DFT results

- CrSrBaO4(010) surface (P21/m), t_film = 5.8 Å: HSE06 net moment 0.29 μB/atom
- NiNbSi2 (P4/nmm): SOGGA net moment 0.05 μB/atom
- Ir2PuSi2 (P4/nmm): optB86b-vdW+SOC (remark: not the ground state) net moment 0.88 μB/atom
- HfTiNbMn3 (I4/mmm): PBEsol net moment 0.08 μB/atom
- TaMoFe4 (P-3m1), (10-10) surface, 4.0 Å film: HSE06 net moment 1.72 μB/atom
- Ni8Sb(001) surface (I4/mmm), t_film = 7.2 Å: r2SCAN+rVV10 (remark: doubtful) net moment 0.51 μB/atom
- Al4Co3Mn (P4/mmm): r2SCAN (remark: doubtful) net moment 0.22 μB/atom
- Al3NiTi2, (10-10)-oriented film, ≈9-Å-thick layer with the outermost Al substituted by Cu, indices in the ordered crystal's lattice basis: PBEsol net moment 0.17 μB/atom
- In2Co, (101)-oriented film, thickness ≈ 8 Å, Ir substituted for the outermost Co: vdW-DF2 net moment 0.07 μB/atom
- VTiO4(001) surface (Pmma), t_film = 9.4 Å: r2SCAN+rVV10 net moment 0.17 μB/atom
- NiPdCo4 (Amm2): AM05 net moment 1.27 μB/atom
- americium(III) oxychloride(101) surface (P4/nmm), t_film = 10.2 Å: r2SCAN net moment 2.00 μB/atom
- Mn2FeB2 (P4/mbm), (101) surface, 5.1 Å film: r2SCAN net moment 1.53 μB/atom
- PdCrAs(10-10) surface (P-62m), t_film = 5.6 Å: PBEsol net moment 1.06 μB/atom
- Fe2ScGeC (Cmcm): BLYP net moment 0.33 μB/atom
- AlPtU(10-10) surface (P-62m), t_film = 17.8 Å: LDA net moment 0.69 μB/atom